When the Si-terminated tetragonal MoSi2(112) surface with one Si atom at 2.5 Å depth replaced by S is calculated with BEEF-vdW on rescaled rev-vdW-DF2 geometries (remark: the same calculation in rev-vdW-DF2 missed its lab check on pure metals), the substitution energy (S taken from gaseous H2S minus H2, Si returned to solid Si) is 1.05 eV and the segregation energy (from the like site 4.4 Å deep, negative if this site is favored) is -0.06 eV.

When the reaction CH3C(O)O* + O* → CH2C(O)O* + OH* on Ru(0001) is calculated with harmonic transition-state theory on RPBE//rev-vdW-DF2 (remark: the barrier may be too low, as DFT didn't follow the whole path), the log10 of the forward rate constant in s⁻¹ (200 °C, per site at unit coverages) is -8.3, the log10 of the forward rate constant in s⁻¹ (300 °C, per site at unit coverages) is -4.7, the log10 of the forward rate constant in s⁻¹ (400 °C, per site at unit coverages) is -2.1 and the log10 of the backward rate constant in s⁻¹ (300 °C, per site at unit coverages) is 5.9.

When the gas-phase addition of H2O to CrO2Cl2 to form CrO(OH)2Cl2 is calculated with ωB97M-V//ωB97X-D3(BJ) (remark: not checked against measurements), the activation enthalpy at 298 K (from separated reactants, singlet path) is 139.1 kJ/mol.

We ran rev-vdW-DF2 on r2SCAN+rVV10 geometries on the reaction Si-H + H2 → Si-H + H2 of one molecule with one Si-H bond in amorphous SiN:H containing 20 at.% hydrogen (modeled as Si44N62H26) (a single 1.48 Å bond taken as typical, Si under attack has 1 Si–H and 3 Si–N bonds, leaving H is bonded to 1 Si) (remark: barely checked against measurements; the glass is a bond-switching model; other bonds change too; probably about 0.2 eV too low, to judge by coupled cluster on molecules) and found that its transition-state energy (relative to the free gas and the empty glass) is 2.56 eV and its activation barrier (from the molecule's lowest state beside the bond) is 2.57 eV.

We ran PBE0-D3(BJ)/SMD//B3LYP-D4 on the aqueous cleavage of the Si-O bond of Si(CH3)3-OSi(OH)3 (a cluster model of a silylated oxide or low-k film) by HF2⁻ with NH4⁺ (reactants plus 3 explicit H2O, preformed etchant complex conc. 1 M, direct non-adduct route) (remark: this method missed its lab check; the change with temperature is unreliable) and found that its log10 of the Eyring rate per bond in s⁻¹ (80 °C, 1 mol/L of preassociated etchant) is -1.2.

We ran rev-vdW-DF2 on the reaction TaH(Cp)* → Ta(Cp)* + H* on N-terminated ε-TaN(10-11) and found that its Ta-H distance in the transition state (breaking bond) is 2.63 Å, its magnitude of the transition state's imaginary frequency (rigid slab) is 451 cm-1, its net Bader charge on the adsorbate in the transition state is 0.34 e and its zero-point correction to the forward barrier is -0.08 eV.

When a surface O atom (bonded to 3 Al; 1.4 Å below the surface's top heavy atom; one of 5 alike) of hydroxylated α-Al2O3(1-102), with 4.1 terminal OH and 4.1 bridging OH per nm² is calculated with HSE06 ΔSCF on r2SCAN+rVV10 geometries, the core-level O 1s binding energy (from the vacuum level, calibrated to one measured line) is 534.95 eV and the core-level O 1s binding-energy shift (relative to the substrate's own line) is -0.81 eV.

When subsurface C interstitial at the Si-terminated CoSi2(111) surface (most stable subsurface site at depths of 2.58 to 5.16 Å, 2.0 C per nm²) is calculated with RPBE on rescaled rev-vdW-DF2 geometries (remark: the same calculation in rev-vdW-DF2 missed its lab check on pure metals; the thin clean slab is slightly more stable with its upper planes slid; a whole plane shifted sideways, so it may depend on the slab's size; metastable, as a structure with a displaced host atom lies lower), the absorption energy (C taken from gaseous CH4 minus 2 H2, negative if exothermic) is 4.10 eV and the energy relative to C on the surface is 0.59 eV.

When an In atom (bonded to 6 O; 3.76 Å from the defect) (the higher in coupling of 2 such) at an O vacancy holding one H (charge +1; as H on metal; the missing O was bonded to 1 In and 3 Zn; nearest metals Zn at 1.9 Å, Zn at 2.3 Å, In at 2.6 Å, Zn at 2.9 Å and Ga at 3.2 Å) in amorphous InGaZnO4 generated with a cooling rate of 270 K/ps is calculated with LAK on r2SCAN geometries (remark: such values missed their lab check, which had only other elements; a learned potential made the glass; includes a lasting rearrangement of the glass), the quadrupole coupling C_Q of ¹¹⁵In is -97 MHz.

When an O atom (bonded to 2 In, 1 Ga and 1 Zn; 2.60 Å from the defect) at an O vacancy (charge +2; the missing O was bonded to 2 In and 2 Ga; nearest metals In at 2.2 Å, Ga at 2.2 Å, Ga at 2.3 Å, In at 2.4 Å and In at 3.0 Å) in amorphous phase of In-Ga-Zn-O with 3:2:1 cation stoichiometry is calculated with HSE06 on r2SCAN geometries (remark: such values missed their lab check; a learned potential made the glass; includes a lasting rearrangement of the glass), the quadrupole coupling C_Q of ¹⁷O is -2.21 MHz.

We ran B3LYP-D4/C-PCM on the aqueous cleavage of the Hf-O bond of Hf(OH)3-OZr(OH)3 (a cluster model of doped or mixed HfO2) by HF with H3O⁺ (3 more waters included explicitly, 1 mol dm⁻³ etchant with its components already associated, metal first takes up the new ligand) (remark: this method missed its lab check; another path, with a much lower barrier, may be taken instead; the metal has fewer neighbors than in many solids, so may react far more easily than its film; the metal may hold too few waters; ωB97M-V's barriers on metals are below measured ones; forms with a further bridge, which can be much lower, were left out) and found that its Gibbs energy rise at 25 °C (between the two points that set ωB97M-V's barrier) is 62.1 kJ/mol.

We ran DFT-LDA on polar orthorhombic (Pca21) Hf0.5Zr0.5O2 with Ge on 6.25% of the cation sites (clamped to the polar phase's (001) plane at +2% biaxial strain, in its own lowest orientation, one quasi-random Hf15Zr15Ge2O64 cell) (remark: not checked against measurements) and found that its calculated band gap (counting any defect levels) is 3.79 eV.

When the reaction Al(dmap)(CH3)2* → Al(CH3)2* + dmap* on Al-terminated θ-CuAl2(001) (dmap: 1-dimethylamino-2-propoxide) is calculated with harmonic transition-state theory on RPBE//rev-vdW-DF2, the log10 of the forward rate constant in s⁻¹ (200 °C) is 1.2, the log10 of the forward rate constant in s⁻¹ (300 °C) is 3.1, the log10 of the forward rate constant in s⁻¹ (400 °C) is 4.5, the log10 of the backward rate constant in s⁻¹ (300 °C, per site at unit coverages) is 5.0 and the log10 of the reaction probability per collision from the gas (300 °C) is -14.5.

When an N atom (bonded to 2 C and Si, and to Si of the surface; one of 2 alike) of intact adsorbed SiH(NMe2)3 on bare Si(100), with buckled dimers (p(2×2)) (coverage 0.85 per nm²) is calculated with r2SCAN+rVV10 (remark: at best metastable, as a reacted form is lower), the shortest bond length N-C is 1.49 Å, the longest bond length N-C is 1.50 Å, the bond length N-Si is 1.83 Å, the bond length N-Si (to the surface) is 2.00 Å and the height above the adsorbate-free surface's top heavy atom is 1.4 Å.

We ran scalar-relativistic r2SCAN on an isolated Mg⁰–Ir⁰ atom pair (lowest-energy electronic solution found, classical scattering integral over the repulsive part of the pair potential, Mg impact on Ir at rest, energy as E_lab) (remark: not checked against measurements) and found that its nuclear stopping cross section (at 113 eV) is 84.1 eV Å², its nuclear stopping cross section (at 338 eV) is 155 eV Å², its nuclear stopping cross section (at 1126 eV) is 268 eV Å² and its nuclear stopping cross section (at 3379 eV) is 404 eV Å².

We ran r2SCAN on r2SCAN+rVV10 geometries on one HF molecule in amorphous silicon oxycarbide with 9% C and no H (modelled as Si42C10O64) (at one cell's lowest site, centred 2.59 Å from the nearest atom of the undisturbed glass, closest contact H to O 1.71 Å) (remark: not checked against measurements; the glass is a bond-switching model; for the intact gas, which may also react with the glass) and found that its solution energy (from the free gas, negative if bound) is -0.39 eV.